Computed values

Task: estimate the r²SCAN+U+rVV10 result for BrFeI5Th (P1).
Answer: density 5.29 g/cm³ and energy above competing phases 36 meV/atom

Q: What does DFT-r2SCAN give for BaSi6N8 (Imm2)?
A: The net moment is 0.00 μB per atom.

Task: estimate the DFT-r2SCAN result for Ba2NbN3 (C2/c).
Answer: volume 20.2 Å³ per atom

Task: estimate the r²SCAN+rVV10 result for Nb2S6Ta (P-31m).
Answer: net moment 0.00 μB per atom

Q: What does r²SCAN+rVV10 give for GdCu2I4Br (I4/m)?
A: The calculated band gap is 1.31 eV.

Task: estimate the PBE0 result for CsRbF4 (I41/amd).
Answer: largest atomic moment 0.48 μB, magnetisation 0.00 T and lead of parallel spins over the best other order 0.0 meV per magnetic atom

Q: What does DFT-r2SCAN give for BaGe2 (barium digermanide) (P6/mmm)?
A: The energy of formation is -0.54 eV per atom.

Task: estimate the DFT-r2SCAN result for BiNaTl2 (Fm-3m).
Answer: density 8.76 g/cm³, energy above competing phases 13 meV/atom, cohesive energy 2.07 eV/atom and states at Fermi level 0.06 per eV per atom

Task: estimate the DFT-r2SCAN result for CsAuTeO5 (C2/m).
Answer: density 4.67 g/cm³, energy above competing phases -76 meV/atom and cohesive energy 3.62 eV/atom

Q: What does DFT-r2SCAN give for CuF4K (P4/mbm)?
A: The largest atomic moment is 1.11 μB, the magnetisation is 0.00 T and the lead of parallel spins over the best other order is -210 meV per magnetic atom.

Q: What does DFT-PBEsol give for LaO4SrV (I4mm)?
A: The volume is 13.0 Å³ per atom.

Task: estimate the DFT-PBEsol result for InSmSn2 (P4/mmm) (remark: 4f moments left out).
Answer: net moment 0.00 μB per atom